First-principles data

Formula, System, Functional, Nearest-neighbour N_ads–Mo_surf distance [Å], C-N bond length of the adsorbed species [Å], N–N bond distance in the adsorbate [Å]
(CH3)2NNH2 adsorbed on Mo(110) precovered with 5.3 Br per nm², 1.12 nm² cell, rev-vdW-DF2, 2.25, 1.48, 1.48